1. OSG network (SiCOH) of composition Si₂₇C₁₈O₄₅H₅₄ with 1.5 silicon atoms per CH3 group, one He atom, guest in the most stable position of one cell, its centre 2.96 Å from the nearest atom of the empty glass, nearest guest–host pair He–O at 2.98 Å: rev-vdW-DF2 on r2SCAN+rVV10 geometries (remark: not checked against measurements; the glass is a bond-switching model) solution energy (from the free gas, negative if bound) -0.05 eV
2. gaseous CF2BrI, name: bromodifluoroiodomethane: binary-encounter-Bethe (BEB) theory on Hartree-Fock orbitals with an ωB97M-V threshold (remark: not checked against measurements) total electron-impact ionization cross section at 100 eV 11.1 Å², total electron-impact ionization cross section at 200 eV 8.90 Å², total electron-impact ionization cross section at 500 eV 5.30 Å², total electron-impact ionization cross section at 1000 eV 3.24 Å²
3. the gas-phase dissociation Si2H5⁺ → SiH3SiH⁺ + H: ωB97M-V//ωB97X-D3(BJ) (remark: not checked against measurements) dissociation energy at 0 K 3.65 eV
4. sapphire (Al₂O₃), Cu at the Al position (Cu_Al), charge -1, spin 1/2, about C1 symmetry, nucleus: O with 3 Al at 1.80 to 1.92 Å and 1 Cu at 2.16 Å, 2.16 Å from the atom with the most spin: r2SCAN on HSE06 geometries quadrupole coupling eQVzz/h of ¹⁷O 2.40 MHz, net spin on the atom (in its Voronoi cell) 0.020 electrons
5. amorphous InGaZnO4 of low density (5.53 g/cm³), Ga atom (bonded to 4 O; 2.66 Å from the defect) at an O vacancy holding two H (charge 0; as two H on metals; the missing O was bonded to 2 In, 1 Ga and 1 Zn; nearest metals Ga at 1.7 Å, Zn at 2.1 Å, In at 2.5 Å, In at 2.8 Å and Ga at 2.9 Å): HSE06 on r2SCAN geometries (remark: such values missed their lab check; a learned potential made the glass) quadrupole coupling C_Q of ⁷¹Ga 16.5 MHz
6. NO adlayer on the Si-terminated TaSi₂(101̄2) surface, slab area 1.53 × 10⁻¹⁴ cm² per cell: RPBE//rev-vdW-DF2 (remark: not checked against measurements; the surface itself rearranges; at best metastable in rev-vdW-DF2) mean adsorption energy per adsorbate (negative if bound) (5.2 per nm²) -1.74 eV, mean adsorption energy per adsorbate (negative if bound) (6.5 per nm²) -1.68 eV, mean adsorption energy per adsorbate (negative if bound) (9.2 per nm²) -1.40 eV
7. a 4-atom W cluster on bare CoSi2(111), ending in a Si-Co-Si trilayer, lowest flat-lying form: r2SCAN+rVV10 (remark: the flat form isn't level) shortest W-W distance within the cluster 2.58 Å, shortest distance to a surface Si atom 2.38 Å, net Bader charge on the cluster 0.74 e, net Hirshfeld spin moment on the cluster 2.2 μB, adhesion energy against the free cluster frozen in this shape (positive if bound) 20.01 eV
8. Sb in place of one Rh atom 0.7 Å below the stepped Rh(211) surface: BEEF-vdW on rescaled rev-vdW-DF2 geometries (remark: the same calculation in rev-vdW-DF2 missed its lab check on pure metals) substitution energy (Sb taken from gaseous SbH3 minus 3/2 H2, Rh returned to solid Rh) -3.27 eV, segregation energy (from the like site 4.5 Å deep, negative if this site is favored) -1.59 eV
9. TiN (Fm3̄m, No. 225), interstitial H atom (Hᵢ), competing low-energy geometry, H–N coordination number 1, d(H–nearest ideal N site) = 1.00 Å: DFT-r2SCAN shortest H-N distance 1.05 Å
10. Au (Fm3̄m, No. 225), freestanding 1.47-nm-diameter nanowire oriented along the [111] direction, 69 atoms per unit cell: DFT-r2SCAN share of the bulk's bonds lost in the ideal cut (bonds of up to 3.5 Å) 20 %, share of undercoordinated atoms in the ideal cut 61 %
11. bare MgO(100), reaction Mg* + BF3(g) → [1 B in Mg's place, with 1 F adsorbed]* + MgF2(g) at a top Mg atom (originally bonded to 5 O), 1.41 nm² cell: HSE06-D3(BJ)//r2SCAN+rVV10 (remark: not checked against measurements) reaction energy of the conversion 3.32 eV
12. Si(001)-(2×1) with all other surface sites capped by Br, reaction SiH4(g) → SiH3* + H* (dissociative adsorption) at the two atoms of one dimer (bare Si and bare Si), slab model with a 2.36 nm² lateral cell: RPBE//r2SCAN+rVV10 (remark: not checked against measurements) adsorption energy before reaction (negative if bound) 0.06 eV, reaction energy (from the separated reactants to the product) -1.60 eV
13. gas-phase reaction Zr(N(CH3)2)4 + Si(NH2)4 → Zr(NHSi(NH2)3)(N(CH3)2)3 + HN(CH3)2, second reactant: a molecular model of an amino group; surface modeled: silicon nitride: ωB97M-V//ωB97X-D3(BJ) (remark: another of the model's groups binds in the highest saddle, which may lie too low) Eckart tunneling factor at the highest transition state (100 °C) 1, Eckart tunneling factor at the highest transition state (200 °C) 1, Eckart tunneling factor at the highest transition state (300 °C) 1, Eckart tunneling factor at the highest transition state (400 °C) 1
14. slab model of the monoclinic HfO₂ (1̄11) surface (P21/c, free-standing, 5 cation layers), H₂O adsorbed on both faces, 3 per 44 Å² on each: r2SCAN on r2SCAN+rVV10 geometries (remark: not checked against measurements; sensitive to the arrangement of H) magnitude of the difference between its faces' vacuum levels 0.00 eV
15. Co substituting for Al at the Σ3 (111)[11̄0] symmetric tilt grain boundary in CsCl-type RuAl, areal solute density 6.49 atoms/nm²: LDA + Landauer transport (remark: the same calculation in r2SCAN missed its lab check on pure metals' clean boundaries; what a magnetic solute adds depends strongly on the functional; may not be converged; its magnetic state is unsure) specific resistance added to the clean boundary's 0.66 fΩ m², specific resistance 2.15 fΩ m², mean electron reflection probability 74.8 %, Landauer conductance per area 0.3475 ×10¹⁵ S/m²
16. gas-phase dissociative ionization e⁻ + GaMe(OiPr) → Ga(OiPr)⁺ + CH3 + 2 e⁻: PBE0-D3(BJ)//ωB97X-D3(BJ) (remark: not checked against measurements) thermochemical threshold energy at 0 K 9.58 eV
17. an adlayer of atomic N on Si-terminated tetragonal WSi2(112), 1.24 nm² cell: optB88-vdW//rev-vdW-DF2 (remark: not checked against measurements; the surface itself rearranges) mean formation energy per adsorbate (4.8 per nm², against N2(g)) -0.99 eV, mean formation energy per adsorbate (7.2 per nm², against N2(g)) -0.96 eV, mean formation energy per adsorbate (9.6 per nm², against N2(g)) -0.87 eV
18. Mo₃Si thermal ALD with alternating MoO₂Br₂ and SiH₃N(CH₃)₂ pulses, MoO₂Br₂ first, on Si-terminated Mo₃Si(110), doses: 10 Pa for 2 s then 100 Pa for 10 s, with 5 s purges: a mean-field microkinetic model on RPBE//rev-vdW-DF2 (worse than guessing on published processes) (remark: this model missed its lab check; some by-products' volatility is assumed; saturation is unsure, as dense layers rebuild the surface; no growth of Mo3Si, with solid SiO2 favoured; that may be false, as this functional puts deposition too far uphill) net Mo growth per cycle (400 °C) 0.022 atoms/nm², net Si growth per cycle (400 °C) 0.045 atoms/nm²
19. bare tungsten(110), HfCl4 adsorbed on a full inhibitor layer of CF3COOH (bound by CF3COOH → C2OF3* + O* + ½ H2; 3.4 per nm²), less one molecule per cell,, cell footprint 1.48 nm², gas pressure set to 10 Pa: transition-state theory on rev-vdW-DF2//r2SCAN+rVV10 (remark: not checked against measurements; with estimated vibrations) log10 of the equilibrium fractional coverage by the intact molecule, ignoring reactions (250 °C) -3.8
20. *CH₂CHCH₂ + *O → *CH₂CHCH + *OH on Mo(110): r2SCAN+rVV10//rev-vdW-DF2 (remark: the same calculation in rev-vdW-DF2 missed its lab check) activation barrier from the separately adsorbed reactants 1.41 eV
21. Cu₂O (Pn3̄m, No. 224), interstitial H atom (Hᵢ), in the lowest-lying minimum on its diffusion path: DD-r2SCAN (remark: not checked against measurements) relaxation volume (charge +1, Fermi level at the valence band top) 1.0 Å³, relaxation volume (charge +1, Fermi level at the conduction band bottom) 4.4 Å³
22. the gas-phase reaction [AlCl2(OtBu)]2 → 2 AlCl2(OtBu): a collision-limit estimate on ωB97M-V//PBE0-D3(BJ) (remark: not checked against measurements) log10 of an upper bound on the high-pressure rate constant in s⁻¹ (200 °C) -13.4, log10 of an upper bound on the high-pressure rate constant in s⁻¹ (300 °C) -7.4, log10 of an upper bound on the high-pressure rate constant in s⁻¹ (400 °C) -3.2
23. wurtzite-type GaN with gadolinium substituted on 8.33% of the cation sites, fully relaxed, single Ga₄₄Gd₄N₄₈ SQS: r2SCAN+rVV10 mean Born effective charge of Ga (perpendicular to c) 2.66 e, mean Born effective charge of Ga (along c) 2.78 e, mean Born effective charge of Gd (perpendicular to c) 3.18 e, mean Born effective charge of Gd (along c) 3.47 e, mean Born effective charge of N (perpendicular to c) -2.71 e, mean Born effective charge of N (along c) -2.84 e
24. SiHBr3 adsorbed on Si-terminated tetragonal MoSi2(112): RPBE//rev-vdW-DF2 (remark: the same calculation in rev-vdW-DF2 missed its lab check) adsorption energy (negative if bound) 0.24 eV, formation energy (against HBr(g), SiH4(g) and H2(g)) -1.82 eV
25. AlMe3 adsorbed on β-Si3N4(0001) with 6.0 OH and 6.0 NH per nm², associative (non-dissociative) adsorption at 0.67 nm⁻²: RPBE-D3//r2SCAN+rVV10 (remark: not checked against measurements; counts from the monomer, though the vapour can be largely dimers; the surface is metastable, as it has a lower form) adsorption energy (negative if bound) -0.94 eV
26. OSG network (SiCOH) of composition Si₃₂C₁₆O₄₈H₃₂ whose bridging units are 25% CH₂, one He atom, guest in the most stable position of one cell, its centre 2.35 Å from the nearest atom of the empty glass, nearest guest–host pair He–H at 2.42 Å: r2SCAN+rVV10 (remark: not checked against measurements; the glass is a bond-switching model) solution energy (from the free gas, negative if bound) -0.03 eV, zero-point correction to the solution energy 0.02 eV
27. the gas-phase dissociation AsF2⁻ → AsF + F⁻: ωB97M-V//ωB97X-D3(BJ) (remark: not checked against measurements) dissociation energy at 0 K 2.40 eV
28. Zr (P63/mmc), Ru on Zr's site: DFT-r2SCAN magnetic moment of Ru 0.0 μB, relaxation volume -10.8 Å³, shortest Ru-Zr distance 2.65 Å
29. (101) surface of α-cristobalite SiO₂ with 4.9 Q³ silanols/nm², band of the bend of NH bonded to Hf and N (mixed with the Hf-N stretch of NH bonded to Hf and N; the lower in wavenumber of 2 such; one mode per cell) at the reacting site after the step O-HfCl3* + N2H4 → O-HfCl2(NHNH2)* + HCl (earlier: HfCl4 binds at O-H and loses Cl as HCl), computational cell 1.6 nm² in area: DFT-PBEsol (remark: such values missed their lab check in r2SCAN+rVV10; the product may have lower forms; less sure, as it couples to atoms that were held) harmonic wavenumber 482 cm-1
30. dissociative (e,2e) ionization of gas-phase Sn(SiH₃)₂ to SiH₃⁺ and neutral Sn(SiH₃): ωB97M-V//ωB97X-D3(BJ) (remark: not checked against measurements) thermochemical threshold energy at 0 K 10.20 eV
31. free-standing wurtzite (P6_3mc) ZnO(112̄0) slab with 5 cation layers, clean surface: HSE06 on r2SCAN+rVV10 geometries (remark: not checked against measurements; the k-mesh can miss a band edge) ionisation energy (mean of both faces) 7.00 eV, electron affinity (mean of both faces) 4.03 eV, computed band gap (counting any surface states) 3.0 eV
32. gas-phase reaction HfCp2Cl2 + HOSiH2OSiH2OH → Hf(OSiH2OSiH2OH)CpCl2 + CpH, path: direct proton transfer from the second OH; second reactant: a molecular model of a pair of neighbouring silanols; surface modeled: silica: ωB97X-D3(BJ) transition-state entropy at 298 K and 1 bar (relative to the separated reactants, singlet path, step 1 of 2) -225.1 J/(mol K), zero-point contribution to the transition-state enthalpy (relative to the separated reactants, singlet path, step 1 of 2) -9.7 kJ/mol